Calculated properties

compound; system; functional; remark; ionization potential (IP) [eV]
In4TeSe2S; two-dimensional structure; LDA; doubtful; 5.95
Pt4S5Te2Se; two-dimensional structure; r²SCAN; doubtful; 5.32